Computed values

* Ba3Pd2Sn7 (space group No. 65): r²SCAN colour CIELAB (L*) 78, colour CIELAB (a*) 3, colour CIELAB (b*) 4, colour CIELAB (C*) 5
* CuAg2Zn3 (space group No. 65): r²SCAN colour CIELAB (L*) 84, colour CIELAB (a*) 15, colour CIELAB (b*) 10, colour CIELAB (C*) 18
* Sr2Au2Al (space group No. 43): r²SCAN colour CIELAB (L*) 84, colour CIELAB (a*) 1, colour CIELAB (b*) 1, colour CIELAB (C*) 1
* Sc3MgIr8 (space group P3m1): r²SCAN colour CIELAB (L*) 84, colour CIELAB (a*) -1, colour CIELAB (b*) 3, colour CIELAB (C*) 3
* ZrTi2 (space group No. 63): r²SCAN colour CIELAB (L*) 81, colour CIELAB (a*) -1, colour CIELAB (b*) 0.00, colour CIELAB (C*) 1
* NiAu (space group No. 129): r²SCAN colour CIELAB (L*) 85, colour CIELAB (a*) 1, colour CIELAB (b*) 9, colour CIELAB (C*) 9
* FePt6Ag (space group P4/mmm): r²SCAN colour CIELAB (L*) 88, colour CIELAB (a*) -1, colour CIELAB (b*) 1, colour CIELAB (C*) 2
* SrCu4Al6 (space group P-6m2): r²SCAN colour CIELAB (L*) 84, colour CIELAB (a*) 2, colour CIELAB (b*) 0.00, colour CIELAB (C*) 2
* AgSn4Se5 (space group No. 87): r2SCAN+rVV10 colour CIELAB (L*) 82, colour CIELAB (a*) -1, colour CIELAB (b*) 1, colour CIELAB (C*) 1
* MgPt7Sb2P2 (space group I4/mmm): r²SCAN colour CIELAB (L*) 83, colour CIELAB (a*) -3, colour CIELAB (b*) 1, colour CIELAB (C*) 3
* ordered Sr0.5Ca0.5Au (space group No. 38): r²SCAN colour CIELAB (L*) 72, colour CIELAB (a*) 14, colour CIELAB (b*) 7, colour CIELAB (C*) 16
* Co4Rh (space group No. 87): r²SCAN colour CIELAB (L*) 83, colour CIELAB (a*) 0.00, colour CIELAB (b*) 1, colour CIELAB (C*) 1
* YScS2 (space group No. 166): r²SCAN colour CIELAB (L*) 87, colour CIELAB (a*) -2, colour CIELAB (b*) 35, colour CIELAB (C*) 35
* Ta6Mo5Pt (space group No. 71): r²SCAN colour CIELAB (L*) 82, colour CIELAB (a*) 0.00, colour CIELAB (b*) 5, colour CIELAB (C*) 5
* NbRu5Si4 (space group No. 123): r²SCAN colour CIELAB (L*) 72, colour CIELAB (a*) -2, colour CIELAB (b*) -1, colour CIELAB (C*) 2
* ScPd2Zn3 (space group No. 191): r²SCAN colour CIELAB (L*) 74, colour CIELAB (a*) 10, colour CIELAB (b*) 1, colour CIELAB (C*) 10
* Ca3Ni2Sn3 (space group No. 63): r²SCAN colour CIELAB (L*) 76, colour CIELAB (a*) -2, colour CIELAB (b*) 4, colour CIELAB (C*) 5
* In5Sn7 (space group Pmm2): r²SCAN colour CIELAB (L*) 95, colour CIELAB (a*) 0.00, colour CIELAB (b*) 0.00, colour CIELAB (C*) 0.00
* LaTh4Se5 (space group No. 12): r2SCAN+rVV10 colour CIELAB (L*) 80, colour CIELAB (a*) 3, colour CIELAB (b*) 40, colour CIELAB (C*) 40
* Ca2Ni3AlGe4 (space group No. 115): r²SCAN colour CIELAB (L*) 71, colour CIELAB (a*) 8, colour CIELAB (b*) 8, colour CIELAB (C*) 11
* VMoCr2 (space group No. 123): r²SCAN colour CIELAB (L*) 82, colour CIELAB (a*) -2, colour CIELAB (b*) 0.00, colour CIELAB (C*) 2
* ScMg3Cu4 (space group P4/mmm): r²SCAN colour CIELAB (L*) 86, colour CIELAB (a*) 1, colour CIELAB (b*) 10, colour CIELAB (C*) 10
* ordered Sr0.5Ca1.5Zn (space group No. 99): r²SCAN colour CIELAB (L*) 88, colour CIELAB (a*) -4, colour CIELAB (b*) 18, colour CIELAB (C*) 18
* BaSb2As (space group C2/m): r2SCAN+rVV10 colour CIELAB (L*) 71, colour CIELAB (a*) 0.00, colour CIELAB (b*) -2, colour CIELAB (C*) 2